Computed values

At the RPBE//r2SCAN+rVV10 level, hydroxylated monoclinic ZrO2(001), with 7.5 bridging OH per nm², after adsorbing 5.6 HF per nm² (1.07 nm² cell) (remark: a lower structure may exist; a rebuilt layer, which a real surface needn't reach) shows a ΔE$_{vac}$ vs. the unmodified surface (referenced to the potential deep in the slab) of -0.12 eV.
According to r2SCAN+rVV10, one HF molecule in amorphous Si$_{52}$N$_{56}$H$_{16}$ (a model of Si-rich SiN:H at 13 at.% H concentration) (at one cell's lowest site, centred 2.29 Å from the nearest atom of the undisturbed glass, closest contact H to N 1.62 Å, at rest) (remark: the glass is a bond-switching model; for the intact gas, which may also react with the glass) has an atoms-in-molecules (AIM) net molecular charge of -0.09 e, a length of the intramolecular bond (r$_{intra}$) of 0.990 Å, a largest atomic displacement u$_{max}$ (glass atoms only) of 0.28 Å and a strain energy E$_{strain}$ of the host glass of 0.10 eV.
At the G0W0@ωB97X-D3(BJ)//ωB97X-D3(BJ) level, gaseous c-C4F8 (name: octafluorocyclobutane) shows an E$_{B}$ of occupied level 1 (numbered from the HOMO, degenerate levels grouped) of 12.4 eV, an E$_{B}$ of occupied level 2 (numbered from the HOMO, degenerate levels grouped) of 14.3 eV, an E$_{B}$ of occupied level 3 (numbered from the HOMO, degenerate levels grouped) of 16.1 eV, an E$_{B}$ of occupied level 4 (numbered from the HOMO, degenerate levels grouped) of 16.5 eV, an E$_{B}$ of occupied level 5 (numbered from the HOMO, degenerate levels grouped) of 17.0 eV and an E$_{B}$ of occupied level 6 (numbered from the HOMO, degenerate levels grouped) of 17.7 eV.
According to r2SCAN+rVV10//rev-vdW-DF2, HCHO* → HCO* + H* over Mo(110) carrying 1.1 PhMe/nm² (1.75 nm² cell) (remark: the same calculation in rev-vdW-DF2 missed its lab check on clean surfaces' barriers; any barrier to entering the layer is left out) has an energy of the activated complex relative to the reactant in the gas phase of -2.27 eV.
At the rev-vdW-DF2 level, atomic sulfur adsorbed on the aluminum-terminated (100) surface of NiAl (1.5 S atoms/nm², most stable site) shows a ν$_{min}$(S) (lowest of 3 modes, fixed host) of 72 cm⁻¹, a ν$_{mid}$(S) (middle of 3 modes, fixed host) of 73 cm⁻¹ and a highest of the three vibrational frequencies of S (host atoms fixed) of 248 cm⁻¹.
According to DFT-r2SCAN, Ta substituted at the Pd position in non-crystalline Pd$_{80}$Si$_{20}$ (mean over sites) (remark: not checked against measurements; a learned potential made the glass) has a substitutional energy with respect to bulk tantalum and bulk palladium of 0.02 eV.
At the DFT-r2SCAN level, As-doped InP (F-43m, 3.1×10²⁰ cm⁻³, 1.56% of P sites substituted) (periodic array of neutral dopants, at the undoped r2SCAN+rVV10 lattice, no spin-orbit coupling) (remark: not checked against measurements) shows an energy shift of the top of the valence band on doping, with the cores of the host atoms lined up of 0.008 eV, a valence-band-edge spectral weight after doping of 100 %, an As contribution to the valence band maximum of 1.6 %, a change in CBM energy due to doping, with the host atom cores as reference of 0.000 eV, a conduction-band-edge spectral weight after doping of 100 % and an As-projected weight of the conduction-band edge of 0.6 %.
According to r2SCAN on HSE06 geometries, Zn on Al's site next to a vacancy of N in wurtzite AlN (space group P63mc) (charge +1, spin 1/2, about Cs symmetry, nucleus: Al with 4 N at 1.87 to 1.92 Å, 2.99 Å from the atom with the most spin, mean of 2 alike) has a Voronoi spin population of the atom of 0.004 electrons.